Computed values

Within HSE06 on r²SCAN geometries, a Ga atom (bonded to 5 O; 3.87 Å from the defect) at an O vacancy holding two H (charge 0; as two H on metals; the missing O was bonded to 3 In and 1 Zn; nearest metals In at 1.9 Å, In at 2.5 Å, In at 2.5 Å, Zn at 2.6 Å and In at 3.6 Å) in a-In–Ga–Zn–O with cation ratio In:Ga:Zn = 5:1:3 (remark: such values missed their lab check; a learned potential made the glass) is found to have a quadrupole coupling C_Q of ⁷¹Ga of -18.5 MHz.
Within LDA, wurtzite ZnO doped with 50% Mg on the cation sites ((0001) film, +1% biaxial strain, one Zn₂₄Mg₂₄O₄₈ SQS) (remark: not checked against measurements) is found to have a static permittivity perpendicular to c (at fixed strain) of 7.03 and a static permittivity along c (at fixed strain) of 8.34.
the electron-induced loss of a singly charged chlorine cation from gas-phase Cl₂O leaving neutral ClO and 2 free electrons was studied in PBE0-D3(BJ)//ωB97X-D3(BJ) (remark: not checked against measurements), where its thermochemical threshold energy at 0 K equals 14.32 eV.
Within a mean-field microkinetic model on rev-vdW-DF2 (worse than guessing on published processes), Rh growth on Rh(111) by thermal ALD with alternating pulses of Rh(Cp)(COD) and O₂ (doses: 10 Pa for 2 s then 100 Pa for 10 s, with 5 s purges, cod: 1,5-cyclooctadiene) (remark: this model missed its lab check; the model has no sink for the precursor's carbon, so any that stays limits growth; no sign that the precursor is stable; rests on which adsorbates are assumed to crowd each other; the precursor may go on decomposing, so the real window may end far lower; the film may be impure) is found to have a highest temperature of the ALD window (scanned from 50 to 400 °C) of 400 °C.
Within LAK on r²SCAN geometries, an O atom (bonded to 2 Ga and 1 Zn; 2.58 Å from the defect) at an O vacancy (charge +2; the missing O was bonded to 2 In and 1 Ga; nearest metals Ga at 1.9 Å, In at 2.4 Å, In at 2.6 Å, Ga at 3.5 Å and Ga at 3.5 Å) in a-InGaZnO₄ cooled at a rate of 270 × 10¹² K/s (remark: such values missed their lab check; a learned potential made the glass; the sign means little, as η is near 1) is found to have a quadrupole coupling C_Q of ¹⁷O of 4.89 MHz.
Within RPBE//r²SCAN+rVV10, the reaction Si(OH)(OtBu)3 → Si(OH)(OtBu)2* + OtBu* (Si(OH)(OtBu)3 = tris(tert-butoxy)(hydroxy)silane) on clean Ru(0001) surface (1.01 nm² of surface per supercell) (remark: r2SCAN+rVV10 missed its lab check on barriers; crowded by its periodic images) is found to have an activation barrier (from the adsorbed state) of 1.91 eV and a transition-state energy (relative to the separated reactants) of 2.56 eV.
the gas-phase dissociative electron attachment e⁻ + In(vinyl) → In + C2H3⁻ was studied in CCSD(T)//ωB97X-D3(BJ) (remark: not checked against measurements), where its thermochemical threshold energy at 0 K equals 1.92 eV.
the gas-phase reaction MoOF4 + SiF(OH)(OSiH3)2 → MoO(OSiF(OSiH3)2)F3 + HF (second reactant: a molecular model of a silanol beside a fluoride; surface modeled: silica) was studied in ωB97X-D3(BJ), where its Mo-F distance (reacting bond in the first reactant) equals 1.84 Å, its Mo-F Mayer bond order (reacting bond in the first reactant) equals 0.90, its Hirshfeld charge on the Mo in the first reactant equals 1.13 e, its H-O distance (reacting bond in the second reactant) equals 0.96 Å and its H-O Mayer bond order (reacting bond in the second reactant) equals 0.93.
Within scalar-relativistic LDA, a free pair of neutral bromine and mercury atoms (lowest electronic state obtained, classical binary collision, repulsive part of the potential only, energy in the centre-of-mass frame) (remark: not checked against measurements) is found to have a momentum-transfer cross section (at 100 eV) of 5.05 Å², a momentum-transfer cross section (at 300 eV) of 3.29 Å², a momentum-transfer cross section (at 1000 eV) of 1.89 Å² and a momentum-transfer cross section (at 3000 eV) of 1.04 Å².
The reaction Sc(acac)2* + F* + Hacac(g) → Sc(acac)3* + HF(g) at a top Sc atom (originally bonded to 6 F) on sixfold-coordinated site on ScF₃(100) (periodic surface cell, 1.62 nm² in area) was studied in ωB97M-V//r²SCAN+rVV10 (remark: not checked against measurements; a state may be metastable; crowded by its periodic images), where its reaction energy of the ligand's uptake equals 0.97 eV.
Within r2SCAN, an O atom (bonded to 2 In and 2 Ga; 3.64 Å from the defect) at interstitial H (charge -1; as H on metal; nearest metals Zn at 1.6 Å, In at 1.8 Å, In at 3.0 Å, Ga at 3.2 Å and In at 3.2 Å) in amorphous In-Ga-Zn oxide (In:Ga:Zn = 4:1:1) (remark: such values missed their lab check; a learned potential made the glass; usually not the lowest form at this charge) is found to have a quadrupole coupling C_Q of ¹⁷O of -2.41 MHz and a field-gradient asymmetry η of 0.62.
Within rev-vdW-DF2 on r²SCAN+rVV10 geometries, one strontium atom on an unsupported, defect-free monolayer of 1T-PtS₂ (remark: the same calculation in r2SCAN+rVV10 missed its lab check) is found to have a binding energy (at its deepest site, against the free atom, positive if bound) of 2.65 eV and an energy relative to the free atom (at the transition state for passing through) of 1.02 eV.
Within r²SCAN-D4//ωB97X-D3(BJ), the gas-phase dissociation AuCl(N2) → AuCl + N2 (remark: not checked against measurements) is found to have a bond dissociation energy at 0 K of 1.48 eV.
Within r²SCAN+rVV10//rev-vdW-DF2, the reaction Zn(C2H5)(hfac)* → Zn(hfac)* + C2H5* on Cu(111) (hfac: hexafluoroacetylacetonate) (remark: the same calculation in rev-vdW-DF2 missed its lab check) is found to have an activation barrier from the adsorbed reactant of 0.22 eV and an energy of the transition state relative to the gas-phase reactant of -1.38 eV.
Within RPBE on rescaled r²SCAN geometries, an isolated 0.45 nm thick (100) slab of cubic IrAl (Pm3̄m) (3 atomic layers, Al-terminated on both sides, T = 300 K, transport along [011]) (remark: not checked against measurements) is found to have a ballistic conductance per width (Fermi level shifted by -0.2 eV) of 4.13 G₀/nm, a ballistic conductance per width (Fermi level shifted by -0.1 eV) of 4.71 G₀/nm, a ballistic conductance per width (Fermi level shifted by +0.1 eV) of 6.17 G₀/nm and a ballistic conductance per width (Fermi level shifted by +0.2 eV) of 6.44 G₀/nm.
Lu- and Ta-codoped o-Hf₀.₅Zr₀.₅O₂ (Pca2₁), Lu at 3.12% and Ta at 3.12% of the cation sublattice (zero stress, one Hf₁₅Zr₁₅LuTaO₆₄ special quasirandom structure (SQS)) was studied in LDA (remark: not checked against measurements), where its lattice constant a equals 5.198 Å, its lattice constant b equals 4.998 Å and its lattice constant c equals 5.016 Å.
perovskite LaPdO₃ (crystal structure from r2SCAN, cell edges c, a, b in order of increasing length) was studied in r²SCAN + spin-orbit coupling + Boltzmann transport with a constant relaxation time (remark: the same calculation in r2SCAN missed its lab check on Hall coefficients for a constant mean free path; the mean Hall coefficient's sign depends on the scattering that is assumed; so anisotropic that a polycrystal's value can lie far from the mean), where its ordinary weak-field Hall coefficient at 295 K (negative if electron-like) (field along a) equals -0.438 ×10⁻¹⁰ m³/C, its ordinary weak-field Hall coefficient at 295 K (negative if electron-like) (field along b) equals 2.36 ×10⁻¹⁰ m³/C, its ordinary weak-field Hall coefficient at 295 K (negative if electron-like) (field along c) equals 0.289 ×10⁻¹⁰ m³/C and its ordinary weak-field Hall coefficient at 295 K (negative if electron-like) (averaged over directions) equals 0.737 ×10⁻¹⁰ m³/C.
Within r²SCAN+rVV10, a 5-layer stack of WS2 in AbA BcB AbA BaB AbA stacking (sites lettered from the bottom, anions in capitals) (remark: not checked against measurements) is found to have a mean electrostatic potential at layer 2's atoms minus layer 1's (from the bottom) of -46.4 mV, an electron transfer upward from layer 1 to layer 2 of 1.67 ×10¹² cm⁻², a mean electrostatic potential at layer 3's atoms minus layer 2's (from the bottom) of 54.6 mV, an electron transfer upward from layer 2 to layer 3 of -1.70 ×10¹² cm⁻², a mean electrostatic potential at layer 4's atoms minus layer 3's (from the bottom) of -0.6 mV and an electron transfer upward from layer 3 to layer 4 of 0.04 ×10¹² cm⁻².
an isolated slab with 6 metal-atom layers built from bulk P21/c ZrO₂ in the (010) orientation (surface oxygen replaced by fluorine (2 F per O), 2 O exchanged per side per 27 Å²) was studied in HSE06 on r²SCAN+rVV10 geometries (remark: this method missed its lab check; the k-mesh can miss a band edge), where its ionisation energy (from the bulk band edge, mean of both faces) equals 9.87 eV.
The reaction O-H* + Ru(C6H6)(chd) → O-Ru(C6H6)(chd·H)* (Ru(C6H6)(chd) = (benzene)(1,3-cyclohexadiene)ruthenium) at a full inhibitor layer of (dimethylamino)trimethylsilane (bound by SiMe3(NMe2) + H* → SiC3H9* + C2H7N; 2.8 per nm²), less one molecule per cell, on amorphous SiO₂ with 4.1 OH per 100 Å² of surface (surface cell area 1.45 nm², p = 10 Pa) was studied in transition-state theory on ωB97M-V//r²SCAN+rVV10 (remark: not checked against measurements; an unconfirmed saddle; one patch of a glass that a learned potential made; the product can fall back, so it assumes a further step that takes 1 s; the slab has a lower form; with estimated vibrations), where its log10 of the net rate per site in s⁻¹, ignoring competing reactions (150 °C) equals -13.9, its log10 of the net rate per site in s⁻¹, ignoring competing reactions (250 °C) equals -14.2 and its log10 of the net rate per site in s⁻¹, ignoring competing reactions (350 °C) equals -14.4.
Within DD-RSH-CAM, an Auᵢ center in 4H-carborundum (remark: the guest may have taken a host atom's site) is found to have a distance from the Au atom to its nearest neighbour, C (charge +3) of 2.08 Å and a distance from the Au atom to its nearest neighbour, C (charge +2) of 2.06 Å.
Within r2SCAN, shear displacement of 1/2[11̄0] across the (111) slip plane in cubic aluminium arsenide (F4̄3m) (shuffle plane, p-type with a carrier density of 10×10²⁰ cm⁻³) is found to have a slip vector length of 4.016 Å.
Within r²SCAN molecular dynamics, one impact of a neutral 25 eV H atom on fluorinated monoclinic HfO₂(1̄11) surface with 18.3 F atoms per nm² (incident along the normal, aimed at a point 0.1 Å from the highest Hf atom, on a line that passes 0.54 Å from F 1.8 Å above the top and 0.10 Å from Hf at the top, slab at 0 K, depths below the host's highest atom, negative above it) (remark: one trajectory, not a mean) is found to have a kinetic energy of the projectile (at 5.9 fs) of 20.64 eV, a kinetic energy of the projectile (at 6.9 fs) of 21.38 eV, a kinetic energy of the projectile (at 7.9 fs) of 12.43 eV, a kinetic energy of the projectile (at 9 fs) of 20.77 eV, a kinetic energy of the projectile (at 11.9 fs) of 22.60 eV and a kinetic energy of the projectile (at 13.9 fs) of 22.58 eV.
Within scalar-relativistic LDA, an isolated pair of neutral Ru and W atoms (lowest electronic state found, head-on collision, by centre-of-mass energy) (remark: not checked against measurements) is found to have a distance of closest approach (at 300 eV) of 0.938 Å, a distance of closest approach (at 1000 eV) of 0.715 Å and a distance of closest approach (at 3000 eV) of 0.528 Å.